DFT results

(0001) cleavage with Mg replacing Co atoms at the fracture plane in hexagonal Co (P6$_3$/mmc, #194) (1 Mg per 4 primitive in-plane unit cells (planar density 4.78 × 10¹⁴ cm⁻²), electrically neutral cell, fracture plane between layers initially 1.98 Å apart) was studied in GGA-PBEsol (remark: not checked against measurements), where its relaxed work of separation W$_{sep}$ (both surfaces combined) equals 3.90 J/m².

Cleavage along the (311) plane of cubic Al (Fm$\bar{3}$m, #225) (cleaved between atomic layers spaced 1.20 Å apart) was studied in r²SCAN+rVV10 on r²SCAN geometries (remark: not checked against measurements), where its ideal work of separation to form two surfaces relaxed with (1×1) periodicity equals 2.58 J/m², its unrelaxed work of separation (both surfaces combined) equals 2.62 J/m² and its peak cohesive stress in unrelaxed cleavage, approximated by the stress at r2SCAN's peak-stress opening equals 15.2 GPa.

Brittle cleavage on a (111) plane containing an interstitial hydrogen layer in cubic Cu (Fm$\bar{3}$m, #225) (1 H per 4 primitive in-plane unit cells (planar density 4.52 × 10¹⁴ cm⁻²), electrically neutral cell, fracture plane between layers initially 2.06 Å apart) was studied in RPBE on rescaled r²SCAN geometries (remark: not checked against measurements), where its relaxed work of separation W$_{sep}$ (both surfaces combined) equals 1.768 J/m².

Cleavage along the (110) plane of cubic CoSi$_2$ (Fm$\bar{3}$m, #225) (cubic fluorite lattice, fracture between atomic layers initially separated by 1.88 Å, both terminating layers containing cobalt and silicon) was studied in r²SCAN (remark: not checked against measurements), where its ideal work of separation to form two surfaces relaxed with (1×1) periodicity equals 3.89 J/m², its unrelaxed work of separation (both surfaces combined) equals 3.95 J/m², its theoretical cohesive strength for rigid-block separation equals 31.4 GPa, its opening δ at σ$_{max}$ equals 0.45 angstrom and its rigid W$_{sep}$ per broken bond equals 0.62 eV.

(111) cleavage with Li replacing Rh atoms at the fracture plane in cubic Rh (Fm$\bar{3}$m, #225) (1 Li per 4 primitive in-plane unit cells (planar density 4.0 × 10¹⁴ cm⁻²), electrically neutral cell, fracture plane between layers initially 2.19 Å apart) was studied in RPBE on rescaled r²SCAN geometries (remark: not checked against measurements; may be of another magnetic state), where its relaxed work of separation W$_{sep}$ (both surfaces combined) equals 3.46 J/m².

Within r²SCAN, brittle cleavage on a (0001) plane containing an interstitial hydrogen layer in hexagonal Ru (P6$_3$/mmc, #194) (1 H per 4 primitive in-plane unit cells (planar density 3.95 × 10¹⁴ cm⁻²), electrically neutral cell, fracture plane between layers initially 2.13 Å apart) (remark: not checked against measurements) is found to have a relaxed work of separation W$_{sep}$ (both surfaces combined) of 5.10 J/m².

Within r²SCAN+rVV10 on r²SCAN geometries, cleavage on the (111) plane of Si (Fd-3m) (cut between atomic planes 2.36 Å apart) (remark: not checked against measurements) is found to have an ideal work of separation to form two surfaces relaxed with (1×1) periodicity of 3.40 J/m², an unrelaxed work of separation (both surfaces combined) of 3.46 J/m² and a peak cohesive stress in unrelaxed cleavage, approximated by the stress at r2SCAN's peak-stress opening of 22.8 GPa.

Cleavage on the (100) plane of MoSi2 (I4/mmm) (C11b structure, with a stepped cut in a cell of 3.20 × 15.63 Å) was studied in PBEsol on rescaled r²SCAN geometries (remark: not checked against measurements), where its relaxed W$_{sep}$ (two-surface total, lowest-energy r2SCAN geometry found) equals 5.67 J/m².